Simulation summary

1. C21H14ClFO2 in P-1: r2SCAN+rVV10 electron density-of-states effective mass 7.6 mₑ, 300 K effective density of conduction-band states N_C 5.3e+20 per cm³, energy separation between the two lowest conduction bands 0.04 eV, hole effective mass 5.6 mₑ, hole DOS effective mass 5.1 mₑ, 300 K effective density of valence-band states N_V 2.9e+20 per cm³